Calculations on a (0001)-oriented surface of Er2CuP2 (space group P63/mmc) with PET-MAD (on structures that it relaxed, not DFT) yield a barrier to splitting gaseous NH3 by a learned potential, which relaxed the structures of 0.00 eV and a barrier to splitting adsorbed NH3 by a learned potential, which relaxed the structures of 0.50 eV. With PET-MAD (on structures that it relaxed, not DFT), we obtain for a (201)-oriented surface of Ca2MgGe2 (space group P4/mbm) a barrier to splitting gaseous NH3 by a learned potential, which relaxed the structures of 0.13 eV and a barrier to splitting adsorbed NH3 by a learned potential, which relaxed the structures of 0.97 eV. With PET-MAD (on structures that it relaxed, not DFT), we obtain for the (110) surface of Na2CaMg (space group P4mm) a barrier to splitting gaseous NH3 by a learned potential, which relaxed the structures of 0.20 eV and a barrier to splitting adsorbed NH3 by a learned potential, which relaxed the structures of 1.02 eV. With PET-MAD (on structures that it relaxed, not DFT), we obtain for the (10-12) surface of ZrBeSi (space group P63/mmc) a barrier to splitting gaseous NH3 by a learned potential, which relaxed the structures of 0.00 eV and a barrier to splitting adsorbed NH3 by a learned potential, which relaxed the structures of 0.69 eV. Calculations on a (001)-oriented surface of LiThSnSb (space group P4/nmm) with PET-MAD (on structures that it relaxed, not DFT) yield a barrier to splitting gaseous NH3 by a learned potential, which relaxed the structures of 0.23 eV and a barrier to splitting adsorbed NH3 by a learned potential, which relaxed the structures of 1.06 eV.